DD-PBE0 on HSE06 geometries run on HfO2 in Pca21, Lu on Hf's site, charge 0, spin 1/2, about C1 symmetry, nucleus: Hf with 7 O at 2.03 to 2.24 Å, 2.24 Å from the atom with the most spin (remark: a lower, rearranged state exists; the defect's images may have set the spin's place; the electron may be partly the host's own) finished: Voronoi atomic spin population ρ = -0.004 electrons